{"formula": "WTiC2", "sg": "P31m, trigonal", "xc": "LDA", "remark": "doubtful: it includes the strain energy of another functional's geometry", "formation energy per atom [eV atom⁻¹]": 0.0}
{"formula": "Nb3SiN", "sg": "Cmcm, orthorhombic", "xc": "HSE06", "DOS near EF (about ±0.2 eV) [states/eV per atom]": 0.311}